DFT results

Sc₂Zr₄Sn₃C₃ (C2/c) was studied in DFT (r2SCAN), where its states at the Fermi level per eV per atom of its element (Sc 3d) equals 0.40, its states at the Fermi level per eV per atom of its element (Zr 4d) equals 0.54, its states at the Fermi level per eV per atom of its element (Sn 5s) equals 0.021, its states at the Fermi level per eV per atom of its element (Sn 5p) equals 0.20 and its states at the Fermi level per eV per atom of its element (C 2p) equals 0.049.

Within r²SCAN+U+rVV10, Cs4KMn3Br12 (Im-3m) is found to have a states at the Fermi level per eV per atom of its element (Mn 3d) of 0.53 and a states at the Fermi level per eV per atom of its element (Br 4p) of 0.39.

Within DFT (r2SCAN), CaAuInGa (Cmc21) is found to have a states at the Fermi level per eV per atom of its element (Ca 3d) of 0.27, a states at the Fermi level per eV per atom of its element (Au 5d) of 0.057, a states at the Fermi level per eV per atom of its element (In 5s) of 0.042, a states at the Fermi level per eV per atom of its element (In 5p) of 0.28, a states at the Fermi level per eV per atom of its element (Ga 4s) of 0.048 and a states at the Fermi level per eV per atom of its element (Ga 4p) of 0.26.

TiV₂Cr₂ (Cmcm) was studied in DFT (r2SCAN), where its states at the Fermi level per eV per atom of its element (Ti 3d) equals 0.63, its states at the Fermi level per eV per atom of its element (V 3d) equals 1.10 and its states at the Fermi level per eV per atom of its element (Cr 3d) equals 0.69.

SrZn₃In₉ (C2/m) was studied in DFT (r2SCAN), where its states at the Fermi level per eV per atom of its element (Sr 4d) equals 0.32, its states at the Fermi level per eV per atom of its element (Zn 3d) equals 0.009, its states at the Fermi level per eV per atom of its element (In 5s) equals 0.11 and its states at the Fermi level per eV per atom of its element (In 5p) equals 0.32.

HoRu3B2 (P6/mmm) was studied in DFT (r2SCAN), where its states at the Fermi level per eV per atom of its element (Ho 5d) equals 0.14, its states at the Fermi level per eV per atom of its element (Ru 4d) equals 1.01 and its states at the Fermi level per eV per atom of its element (B 2p) equals 0.13.

Y2Au4Ga5 (Fmmm) was studied in DFT (r2SCAN), where its states at the Fermi level per eV per atom of its element (Y 4d) equals 0.45, its states at the Fermi level per eV per atom of its element (Au 5d) equals 0.083, its states at the Fermi level per eV per atom of its element (Ga 4s) equals 0.085 and its states at the Fermi level per eV per atom of its element (Ga 4p) equals 0.24.

NaPu₄Cl₁₀ (I4/m) was studied in r²SCAN+U, where its states at the Fermi level per eV per atom of its element (Pu 6d) equals 0.027, its states at the Fermi level per eV per atom of its element (Pu 5f) equals 2.96 and its states at the Fermi level per eV per atom of its element (Cl 3p) equals 0.022.

Y₄CuAl₃ (P4/mmm) was studied in DFT (r2SCAN), where its states at the Fermi level per eV per atom of its element (Y 4d) equals 0.79, its states at the Fermi level per eV per atom of its element (Cu 3d) equals 0.22 and its states at the Fermi level per eV per atom of its element (Al 3p) equals 0.27.

VWP₂ (P3̄m1) was studied in DFT (r2SCAN), where its states at the Fermi level per eV per atom of its element (V 3d) equals 1.09, its states at the Fermi level per eV per atom of its element (W 5d) equals 0.57 and its states at the Fermi level per eV per atom of its element (P 3p) equals 0.060.

Within DFT (r2SCAN), Ba₂Au₃Ga (Pmm2) is found to have a states at the Fermi level per eV per atom of its element (Ba 5d) of 0.56, a states at the Fermi level per eV per atom of its element (Au 5d) of 0.065, a states at the Fermi level per eV per atom of its element (Ga 4s) of 0.058 and a states at the Fermi level per eV per atom of its element (Ga 4p) of 1.10.

Sr2Ca3Sn4 (P21/c) was studied in DFT (r2SCAN), where its states at the Fermi level per eV per atom of its element (Sr 4d) equals 0.55, its states at the Fermi level per eV per atom of its element (Ca 3d) equals 0.55, its states at the Fermi level per eV per atom of its element (Sn 5s) equals 0.006 and its states at the Fermi level per eV per atom of its element (Sn 5p) equals 1.01.

Ca₃Ac₂Sb₃O₁₄ (C2/m) was studied in DFT (r2SCAN), where its states at the Fermi level per eV per atom of its element (Ca 3d) equals 0.038, its states at the Fermi level per eV per atom of its element (Ac 6d) equals 0.029, its states at the Fermi level per eV per atom of its element (Ac 5f) equals 0.045, its states at the Fermi level per eV per atom of its element (Sb 5s) equals 0.001, its states at the Fermi level per eV per atom of its element (Sb 5p) equals 0.002 and its states at the Fermi level per eV per atom of its element (O 2p) equals 0.32.

Ti₂Pd₂Pt₅ (C2/m) was studied in DFT (r2SCAN), where its states at the Fermi level per eV per atom of its element (Ti 3d) equals 0.62, its states at the Fermi level per eV per atom of its element (Pd 4d) equals 0.35 and its states at the Fermi level per eV per atom of its element (Pt 5d) equals 0.51.

CaNi2RuGa4 (R-3m) was studied in DFT (r2SCAN), where its states at the Fermi level per eV per atom of its element (Ca 3d) equals 0.42, its states at the Fermi level per eV per atom of its element (Ni 3d) equals 0.49, its states at the Fermi level per eV per atom of its element (Ru 4d) equals 0.70, its states at the Fermi level per eV per atom of its element (Ga 4s) equals 0.041 and its states at the Fermi level per eV per atom of its element (Ga 4p) equals 0.32.

Within r²SCAN+rVV10, SrCe5P6 (C2/m) is found to have a states at the Fermi level per eV per atom of its element (Sr 4d) of 0.10, a states at the Fermi level per eV per atom of its element (Ce 5d) of 0.12, a states at the Fermi level per eV per atom of its element (Ce 4f) of 3.38 and a states at the Fermi level per eV per atom of its element (P 3p) of 0.030.

Within DFT (r2SCAN), Zr₅Mn₄Ir (P4/mmm) is found to have a states at the Fermi level per eV per atom of its element (Zr 4d) of 1.01, a states at the Fermi level per eV per atom of its element (Mn 3d) of 0.45 and a states at the Fermi level per eV per atom of its element (Ir 5d) of 0.24.

Within r²SCAN+rVV10, KBaCrS₄ (P2₁/m) is found to have a states at the Fermi level per eV per atom of its element (Ba 5d) of 0.087, a states at the Fermi level per eV per atom of its element (Cr 3d) of 1.17 and a states at the Fermi level per eV per atom of its element (S 3p) of 0.28.

ScZrCo2 (Fm-3m) was studied in DFT (r2SCAN), where its states at the Fermi level per eV per atom of its element (Sc 3d) equals 0.24, its states at the Fermi level per eV per atom of its element (Zr 4d) equals 0.57 and its states at the Fermi level per eV per atom of its element (Co 3d) equals 0.17.

ScCo6P4 (P-6m2) was studied in DFT (r2SCAN), where its states at the Fermi level per eV per atom of its element (Sc 3d) equals 0.036, its states at the Fermi level per eV per atom of its element (Co 3d) equals 0.099 and its states at the Fermi level per eV per atom of its element (P 3p) equals 0.021.

CaPt5B2 (Immm) was studied in DFT (r2SCAN), where its states at the Fermi level per eV per atom of its element (Ca 3d) equals 0.10, its states at the Fermi level per eV per atom of its element (Pt 5d) equals 0.28 and its states at the Fermi level per eV per atom of its element (B 2p) equals 0.20.

HfTi3Nb (P-1) was studied in DFT (r2SCAN), where its states at the Fermi level per eV per atom of its element (Hf 5d) equals 0.77, its states at the Fermi level per eV per atom of its element (Ti 3d) equals 1.07 and its states at the Fermi level per eV per atom of its element (Nb 4d) equals 1.18.

La4Rh3Pd (Pmm2) was studied in DFT (r2SCAN), where its states at the Fermi level per eV per atom of its element (La 5d) equals 0.46, its states at the Fermi level per eV per atom of its element (La 4f) equals 0.046, its states at the Fermi level per eV per atom of its element (Rh 4d) equals 0.12 and its states at the Fermi level per eV per atom of its element (Pd 4d) equals 0.056.

Within DFT (r2SCAN), Sc₅IrBi₂ (Pnma) is found to have a states at the Fermi level per eV per atom of its element (Sc 3d) of 0.78, a states at the Fermi level per eV per atom of its element (Ir 5d) of 0.11, a states at the Fermi level per eV per atom of its element (Bi 6s) of 0.007 and a states at the Fermi level per eV per atom of its element (Bi 6p) of 0.091.

Within DFT (r2SCAN), Sc₂ZrAs₂ (P4/mbm) is found to have a states at the Fermi level per eV per atom of its element (Sc 3d) of 0.60, a states at the Fermi level per eV per atom of its element (Zr 4d) of 0.99, a states at the Fermi level per eV per atom of its element (As 4s) of 0.004 and a states at the Fermi level per eV per atom of its element (As 4p) of 0.059.

Within DFT (r2SCAN), Pt₁₃Zn₃ (Amm2) is found to have a states at the Fermi level per eV per atom of its element (Pt 5d) of 1.03 and a states at the Fermi level per eV per atom of its element (Zn 3d) of 0.012.

Ba₄RhI₂Cl (P2/m) was studied in r²SCAN+rVV10, where its states at the Fermi level per eV per atom of its element (Ba 5d) equals 0.94, its states at the Fermi level per eV per atom of its element (Rh 4d) equals 0.15, its states at the Fermi level per eV per atom of its element (I 5p) equals 0.055 and its states at the Fermi level per eV per atom of its element (Cl 3p) equals 0.069.

Co₂PdPtGe₂ (P4mm) was studied in DFT (r2SCAN), where its states at the Fermi level per eV per atom of its element (Co 3d) equals 0.43, its states at the Fermi level per eV per atom of its element (Pd 4d) equals 0.17, its states at the Fermi level per eV per atom of its element (Pt 5d) equals 0.15, its states at the Fermi level per eV per atom of its element (Ge 4s) equals 0.050 and its states at the Fermi level per eV per atom of its element (Ge 4p) equals 0.10.

Within DFT (r2SCAN), LaZnGe (P-6m2) is found to have a states at the Fermi level per eV per atom of its element (La 5d) of 1.25, a states at the Fermi level per eV per atom of its element (La 4f) of 0.066, a states at the Fermi level per eV per atom of its element (Zn 3d) of 0.015, a states at the Fermi level per eV per atom of its element (Ge 4s) of 0.006 and a states at the Fermi level per eV per atom of its element (Ge 4p) of 0.11.

Within DFT (r2SCAN), Ca₂MgAl₃ (R3̄m) is found to have a states at the Fermi level per eV per atom of its element (Ca 3d) of 0.47 and a states at the Fermi level per eV per atom of its element (Al 3p) of 0.47.

Within DFT (r2SCAN), Ca2Ni2Zn (C2/c) is found to have a states at the Fermi level per eV per atom of its element (Ca 3d) of 0.28, a states at the Fermi level per eV per atom of its element (Ni 3d) of 0.39 and a states at the Fermi level per eV per atom of its element (Zn 3d) of 0.010.

Within DFT (r2SCAN), Pd5AgAu12 (C2/m) is found to have a states at the Fermi level per eV per atom of its element (Pd 4d) of 0.34, a states at the Fermi level per eV per atom of its element (Ag 4d) of 0.041 and a states at the Fermi level per eV per atom of its element (Au 5d) of 0.091.